With r2SCAN, we obtain for a neutral vanadium vacancy in monoclinic VScO4 (#13) (48-atom simulation cell) a total spin magnetic moment of the cell of 5 μB and a largest on-site spin moment of 1.291 μB.
Calculations on an Ir atom occupying a Fe lattice site in L12 Fe3Ge (1 of 24 replaced) with r2SCAN (remark: doubtful) yield a total spin magnetic moment of the cell of 61.19 μB.
With r2SCAN, we obtain for a neutral Ti vacancy in tetragonal TiGeO4 (#109) (48-atom simulation cell) (remark: doubtful: the moment doesn't fit the electron count, so bands are partly filled on this k-mesh) a total spin magnetic moment of the cell of 2.892 μB and a largest on-site spin moment of 0.771 μB.
Calculations on a Br atom occupying a N lattice site (site 2 of 2) in hexagonal AlTi4N3 (#194) (Br doping level: 4.17%) with PBEsol (remark: doubtful: the moment doesn't fit the electron count, so bands are partly filled on this k-mesh) yield a total spin magnetic moment of the cell of 1.435 μB and a largest on-site spin moment of 0.054 μB.
With SOGGA, we obtain for a Br atom occupying a S lattice site in chalcopyrite CuBS2 (1 of 16 replaced) (remark: doubtful) a total spin magnetic moment of the cell of 0.288 μB and a largest on-site spin moment of 0.045 μB.
With r2SCAN+D3(BJ)-ATM, we obtain for a Bi atom occupying a Mo lattice site (site 2 of 3) in monoclinic ordered W0.25Mo0.75S1.75Te0.25 (#6) (1 of 12 replaced) (remark: doubtful: the moment doesn't fit the electron count, so bands are partly filled on this k-mesh) a total spin magnetic moment of the cell of 0.784 μB and a largest on-site spin moment of 0.113 μB.
Calculations on a Sn atom occupying a Sb lattice site (site 4 of 4) in tetragonal Al2Ga5Sb7 (#119) (Sn doping level: 7.14%) with LDA (remark: doubtful) yield a total spin magnetic moment of the cell of 0.000 μB and a largest on-site spin moment of 0.000 μB.
With PBEsol, we obtain for a neutral interstitial H atom in tetragonal NiK2Br5 (#107) (32-atom simulation cell) a total spin magnetic moment of the cell of 3 μB and a largest on-site spin moment of 0.578 μB.
Calculations on a neutral Cu-on-Te antisite in Cu3VSe2Te2 (Cmm2) (32-atom cell) with LDA yield a total spin magnetic moment of the cell of 1 μB and a largest on-site spin moment of 0.887 μB.
Calculations on neutral antisite I on the Te sublattice in vacancy-ordered double perovskite Rb2TeI6 (#128) (36-atom simulation cell) with PBEsol yield a total spin magnetic moment of the cell of 1 μB and a largest on-site spin moment of 0.272 μB.
With OFR2, we obtain for a Re atom occupying a Si lattice site in tetragonal SiS2 (#122) (1 of 8 replaced) a total spin magnetic moment of the cell of 0.999 μB, a largest on-site spin moment of 0.624 μB and a 50th-percentile optical transition energy of 5.732 eV.
With PBEsol, we obtain for a S atom occupying an O lattice site (5-fold site) in orthorhombic FeLaO3 (#62) (1 of 24 replaced) (remark: doubtful) a total spin magnetic moment of the cell of 24.12 μB.
With vdW-DF-cx, we obtain for a neutral In vacancy (4-fold site) in MgCdIn4O8 (C2/m) (28-atom cell) a total spin magnetic moment of the cell of 3.001 μB and a largest on-site spin moment of 0.588 μB.
With vdW-DF-C09, we obtain for an In atom occupying a Zn lattice site in monoclinic Nb2TiZnO8 (#3) (1 of 4 replaced) (remark: doubtful) a total spin magnetic moment of the cell of 0.439 μB and a largest on-site spin moment of 0.067 μB.
Calculations on a neutral Cu vacancy in a sheet of Cu2SnCl6 (36-atom cell) with vdW-DF2 yield a total spin magnetic moment of the cell of 1 μB and a largest on-site spin moment of 0.193 μB.
Calculations on a Nb atom occupying an In lattice site in thortveitite-type In2Ge2O7 (#12) (1 of 6 replaced) with LDA (remark: doubtful) yield a total spin magnetic moment of the cell of 0.444 μB and a largest on-site spin moment of 0.321 μB.
With PBEsol, we obtain for a Ti atom occupying a Nb lattice site in monoclinic NbAlSrO5 (#15) (1 of 4 replaced) a total spin magnetic moment of the cell of 0.990 μB and a largest on-site spin moment of 0.141 μB.
With PBEsol+SOC, we obtain for a neutral Mn vacancy (site 2 of 2) in tetragonal Mn3O4 (#88) (28-atom simulation cell) a total spin magnetic moment of the cell of 4.998 μB, a largest on-site spin moment of 4.174 μB and a largest orbital moment magnitude on any atom of 0.019 μB.
Calculations on P substituting for S (6-fold site) in Mg6ZrS8 (I4/mmm) (1 in 16) with HLE16 (remark: doubtful) yield a total spin magnetic moment of the cell of 0.999 μB and a largest on-site spin moment of 0.356 μB.
With r2SCAN+D3(BJ)-ATM, we obtain for a Si atom occupying an As lattice site (site 3 of 3) in monoclinic ScAs3S6 (#11) (1 of 12 replaced) a total spin magnetic moment of the cell of 1 μB and a largest on-site spin moment of 0.201 μB.
Calculations on a Co atom occupying a Sn lattice site in kesterite SnZnCu2Se4 (#82) (1 of 5 replaced) with PBEsol+SOC (remark: doubtful: the moment doesn't fit the electron count, so bands are partly filled on this k-mesh) yield a total spin magnetic moment of the cell of 1.495 μB, a largest on-site spin moment of 1.717 μB and a largest orbital moment magnitude on any atom of 0.145 μB.
Calculations on a Co atom occupying an In lattice site in zincblende InP (1 of 16 replaced) with PBEsol (remark: doubtful) yield a total spin magnetic moment of the cell of 2 μB.
Calculations on a neutral S vacancy in monoclinic ZnNaSO4F (#15) (32-atom simulation cell) with AK13 yield a total spin magnetic moment of the cell of 6 μB and a largest on-site spin moment of 1.338 μB.
Calculations on a Mn atom occupying an Ag lattice site (next to 7 Ag and 3 Te) in triclinic Ag3RbTe2 (#2) (1 of 18 replaced) with TM (remark: doubtful: the moment doesn't fit the electron count, so bands are partly filled on this k-mesh) yield a total spin magnetic moment of the cell of 4.25 μB and a largest on-site spin moment of 3.891 μB.
With r2SCAN, we obtain for C substituting for O (next to 1 Ge) in Bi2Ge3O9 (P63/m) (1 in 18) a total spin magnetic moment of the cell of 2 μB and a largest on-site spin moment of 1.075 μB.
With HSE06, we obtain for a Cr atom occupying a Ru lattice site in tetragonal RuSrO3 (#140) (1 of 8 replaced) (remark: doubtful: the run may have ended in a false, metastable or unconverged electronic or spin state) a total spin magnetic moment of the cell of 11.02 μB and a largest on-site spin moment of 2.786 μB.
With r2SCAN+D3(BJ), we obtain for a neutral Nb-on-I antisite in NbVI6 (P-31m) (24-atom cell) a total spin magnetic moment of the cell of 5.997 μB and a largest on-site spin moment of 2.647 μB.
With r2SCAN, we obtain for a Ta atom occupying a Mg lattice site (site 2 of 2) in beta-MoMgO4 (#12) (1 of 4 replaced) a total spin magnetic moment of the cell of 3 μB.
Calculations on a neutral H vacancy (next to 1 O) in monoclinic K2H6CoP2O8 (#12) (38-atom simulation cell) with PBEsol yield a total spin magnetic moment of the cell of 7 μB and a largest on-site spin moment of 2.772 μB.
Calculations on a Sn atom occupying a Sb lattice site in orthorhombic CuK2Sb (#63) (1 of 8 replaced) with PBEsol (remark: doubtful: the moment doesn't fit the electron count, so bands are partly filled on this k-mesh) yield a total spin magnetic moment of the cell of 0.503 μB and a largest on-site spin moment of 0.064 μB.
With PBEsol, we obtain for a Nb atom occupying an In lattice site in wurtzite InAs (1 of 18 replaced) (remark: doubtful: the moment doesn't fit the electron count, so bands are partly filled on this k-mesh) a total spin magnetic moment of the cell of 1.75 μB and a largest on-site spin moment of 0.981 μB.
With HISS, we obtain for Te substituting for Sb (site 2 of 2) in Rb3KAg2Sb2 (Pm) (1 in 8) (remark: doubtful) a total spin magnetic moment of the cell of 1 μB.